DFT results

- amorphous gallium zinc oxide with an atomic Ga:Zn ratio of 2:1, O atom (neighbours Ga at 1.82 Å (which has 4 O), Ga at 1.86 Å (3 O), Zn at 2.00 Å (4 O); 2.72 Å from the defect) at an O vacancy (charge +1; the missing O was bonded to 2 Ga and 1 Zn; nearest metals Ga at 1.9 Å, Zn at 2.3 Å, Ga at 2.4 Å, Ga at 2.9 Å and Ga at 3.3 Å): r²SCAN (remark: a learned potential made the glass; this form is never the stable one in HSE06) N$_s$↑ − N$_s$↓ in the atom's PAW sphere 0.008 electrons, p-projected spin density integrated over the atomic PAW sphere 0.063 electrons
- Si (Fd-3m), coherent twin boundary on (111), under 3% tensile strain along the plane's normal, counting the work against that constant stress, repeated every 36 Å: TASK on r2SCAN geometries (remark: not checked against measurements; a shift away from the gap comes only from the repetition) calculated band-gap shrinkage -0.039 eV, ΔE$_v$ relative to the perfect crystal 0.024 eV, conduction band offset relative to the perfect crystal (positive upward) 0.063 eV
- a-HfO$_2$/a-InGaZnO$_4$ interface with a nearby oxygen vacancy, 5.1 Å into the amorphous InGaZnO4 from interface 1, at a site bonded to 2 Ga + 1 In + 1 Zn: HSE (remark: one site in one model) net magnetic moment (spin only) in charge state 0 0.00 μB, shortest distance between neighboring atoms across the vacancy, Ga-Zn, charge state 0 2.51 Å
- isolated K atom dissolved interstitially in a-C:H (H atomic fraction 36%), charge 0, mean over cells' lowest sites: r²SCAN (remark: this method missed its lab check; the glass is a bond-switching model; charge or spin leaves the guest in some cells; an electronic state is unsure) first-neighbour distance of the K atom 2.62 Å